Calculated properties

## NiInGe (F-43m, #216)
DFT-r2SCAN results
electronic density of states near the Fermi level (within about 0.2 eV): 0.361 states/eV per atom
avg. Fermi velocity v_F: 8.682 10⁵ m/s
polarization-averaged intraband plasma energy: 6.758 eV
ρ_0λ averaged over transport directions: 10.62 10⁻¹⁶ Ω m²

## SrMgAu2Ga2 (P-3m1)
DFT-PBEsol results
electronic density of states near the Fermi level (within about 0.2 eV): 0.361 states/eV per atom
shear modulus (VRH average): 32.24 GPa
isotropic Young's modulus in the Voigt–Reuss–Hill (VRH) scheme: 83.72 GPa
C11: 146.8 GPa
C12: 69.96 GPa
C13: 32.32 GPa

## Y2RuCo3 (R-3m), on the lattice of Sc2RuCo3
DFT (LDA) results
electronic density of states near the Fermi level (within about 0.2 eV): 1.238 states/eV per atom
largest single-site spin moment (m_max): 0.000 μ_B

## YCu₄Zn₂ (I4/mmm, #139), (001) plane strained biaxially by +1.5%
r2SCAN+SOC results
electronic density of states near the Fermi level (within about 0.2 eV): 0.450 states/eV per atom
strain energy: 4.591 meV/atom
average in-plane stress (tensile positive): 3.312 GPa

## NbPd₂ (Immm, #71), (100) plane strained biaxially by -1%
optB88-vdW results
electronic density of states near the Fermi level (within about 0.2 eV): 0.610 states/eV per atom
avg. Fermi velocity v_F: 5.375 10⁵ m/s

## V₆ZnSb (Pm-3, #200)
optB86b-vdW results
electronic density of states near the Fermi level (within about 0.2 eV): 1.744 states/eV per atom

## MgYCu₂ (Fm-3m, #225), cell parameters taken from MgScCu₂
DFT (LDA) results
electronic density of states near the Fermi level (within about 0.2 eV): 0.724 states/eV per atom
avg. Fermi velocity v_F: 4.781 10⁵ m/s

## HfZrTa2Ge2 (I4mm)
optB86b-vdW results
electronic density of states near the Fermi level (within about 0.2 eV): 0.468 states/eV per atom

## Mg₃In (P6₃/mmc, #194), cell parameters taken from Ti₃In
r2SCAN+SOC results
electronic density of states near the Fermi level (within about 0.2 eV): 0.387 states/eV per atom

## Ga₂PN (P4/mmm, #123), (001) plane strained biaxially by +1.2%
DFT-PBEsol results
electronic density of states near the Fermi level (within about 0.2 eV): 0.452 states/eV per atom
avg. Fermi velocity v_F: 5.261 10⁵ m/s
strain energy: 3.440 meV/atom
average in-plane stress (tensile positive): 3.108 GPa

## TaGe (P-6m2)
DFT-r2SCAN results
electronic density of states near the Fermi level (within about 0.2 eV): 0.409 states/eV per atom
avg. Fermi velocity v_F: 6.663 10⁵ m/s
polarization-averaged intraband plasma energy: 5.783 eV
bare in-plane plasma frequency ω_p,ab: 5.738 eV
intraband plasma energy for polarisation parallel to the c axis: 5.871 eV
ρ_0λ averaged over transport directions: 11.97 10⁻¹⁶ Ω m²

## hexagonal molybdenum phosphide, +2.4% shear, axes [11-20] and [0001]
GW (G0W0 from PBEsol) results
electronic density of states near the Fermi level (within about 0.2 eV): 0.405 states/eV per atom
avg. Fermi velocity v_F: 6.254 10⁵ m/s

## Cu2PtIn (I4/mmm), on the lattice of Rh2PtIn
SCAN results
electronic density of states near the Fermi level (within about 0.2 eV): 0.344 states/eV per atom
avg. Fermi velocity v_F: 10.04 10⁵ m/s

## Sc2Zr2FeRuCo2 (I4mm)
AM05 results
electronic density of states near the Fermi level (within about 0.2 eV): 0.421 states/eV per atom

## Mg3PtSi3Ge2 (P-62m)
DFT-PBEsol results
electronic density of states near the Fermi level (within about 0.2 eV): 0.319 states/eV per atom
C11: 91.96 GPa
C12: 101.6 GPa
C13: 46.80 GPa
C33: 179.6 GPa
C44: 21.34 GPa

## Ti2O (P42/mnm), on the lattice of Zr2O
DFT-PBEsol results
electronic density of states near the Fermi level (within about 0.2 eV): 0.923 states/eV per atom
polarization-averaged intraband plasma energy: 3.074 eV
bare in-plane plasma frequency ω_p,ab: 3.035 eV
intraband plasma energy for polarisation parallel to the c axis: 3.149 eV
ρ_0λ averaged over transport directions: 14.06 10⁻¹⁶ Ω m²
basal-plane ρλ: 14.38 10⁻¹⁶ Ω m²